First-principles data

C2H6Cl5TaTe (space group Cmc21), pressurized to 4 GPa by rVV10 (remark: without LO-TO splitting) → highest-frequency Γ mode without LO–TO splitting 3128 cm⁻¹
RuAu3Al4 (space group P4/mmm) by LDA (remark: without LO-TO splitting) → highest-frequency Γ mode without LO–TO splitting 317 cm⁻¹
ZnPd2Y (space group P63/mmc) by PET-OMAD-S (machine-learned potential) (remark: without LO-TO splitting) → highest-frequency Γ mode without LO–TO splitting 195 cm⁻¹
LaKSSe (space group R3m) by r²SCAN (remark: without LO-TO splitting) → highest-frequency Γ mode without LO–TO splitting 221 cm⁻¹
TaMo2 (space group P63/mmc) by PBEsol (remark: without LO-TO splitting) → highest-frequency Γ mode without LO–TO splitting 350 cm⁻¹
Zn4HgS4Te (space group Cm) by Stillinger-Weber (force field) (remark: without LO-TO splitting) → highest-frequency Γ mode without LO–TO splitting 452 cm⁻¹
Ta2PdO6 (space group Cmmm) by SevenNet-0 (machine-learned potential) (remark: without LO-TO splitting) → highest-frequency Γ mode without LO–TO splitting 837 cm⁻¹
ZrPo (space group P63/mmc), +1.5% uniaxial strain along [1-100] by r²SCAN (remark: without LO-TO splitting) → highest-frequency Γ mode without LO–TO splitting 166 cm⁻¹
Au2Rb2Cs2PAs (space group Pm) by PET-OMat-S (machine-learned potential) (remark: without LO-TO splitting) → highest-frequency Γ mode without LO–TO splitting 279 cm⁻¹
ZnCu2Hf (space group P4/mmm), in the TiCu2Zn lattice by MACE-MPA-0 (machine-learned potential) (remark: doubtful: it relaxed to a cell whose proportions differ from the given one's by over 8%; without LO-TO splitting) → highest-frequency Γ mode without LO–TO splitting 217 cm⁻¹
Al5P2AsSb2 (space group I-4m2) by PBEsol (remark: without LO-TO splitting) → highest-frequency Γ mode without LO–TO splitting 413 cm⁻¹
Al5In2P4As3 (space group R3m) by PET-MAD-S 1.6 (machine-learned potential) (remark: without LO-TO splitting) → highest-frequency Γ mode without LO–TO splitting 449 cm⁻¹
CoPuC2 (space group Amm2), (001) in-plane biaxial strain of +1.5% by PBEsol (remark: without LO-TO splitting) → highest-frequency Γ mode without LO–TO splitting 1206 cm⁻¹
PtSnO4 (space group P2/m) by SevenNet-l3i5 (machine-learned potential) (remark: doubtful; without LO-TO splitting) → highest-frequency Γ mode without LO–TO splitting 711 cm⁻¹
FePd2Co2Pt4 (space group Cm) by EAM (force field) (remark: without LO-TO splitting) → highest-frequency Γ mode without LO–TO splitting 226 cm⁻¹
cubic Laves phase PbAu2 by r²SCAN (remark: without LO-TO splitting) → highest-frequency Γ mode without LO–TO splitting 174 cm⁻¹
BiAu2Sr2 (space group Cmmm) by MACE-MPA-0 (machine-learned potential) (remark: without LO-TO splitting) → highest-frequency Γ mode without LO–TO splitting 108 cm⁻¹
TiCuCdSe4 (space group I-4) by MACE-MPA-0 (machine-learned potential) (remark: doubtful: it relaxed to a cell whose proportions differ from the given one's by over 8%; without LO-TO splitting) → highest-frequency Γ mode without LO–TO splitting 280 cm⁻¹
Ni9ZnBi2 (space group P4/mmm) by SevenNet-0 (machine-learned potential) (remark: without LO-TO splitting) → highest-frequency Γ mode without LO–TO splitting 235 cm⁻¹
Hf4O5 (space group I4/m) by PET-OMat-S (machine-learned potential) (remark: without LO-TO splitting) → highest-frequency Γ mode without LO–TO splitting 479 cm⁻¹
NiSr3O4 (space group Pm-3m) by MACE-MPA-0 (machine-learned potential) (remark: not the ground state; without LO-TO splitting) → highest-frequency Γ mode without LO–TO splitting 351 cm⁻¹
Hg2BeMgTe4 (space group P3m1) by PET-MAD-S 1.6 (machine-learned potential) (remark: without LO-TO splitting) → highest-frequency Γ mode without LO–TO splitting 458 cm⁻¹
AuK4RbAs2 (space group R-3m) by MACE-MPA-0 (machine-learned potential) (remark: without LO-TO splitting) → highest-frequency Γ mode without LO–TO splitting 185 cm⁻¹
C12H4N4S3 (space group Pna21), pressurized to 4.5 GPa by rVV10 (remark: without LO-TO splitting) → highest-frequency Γ mode without LO–TO splitting 3169 cm⁻¹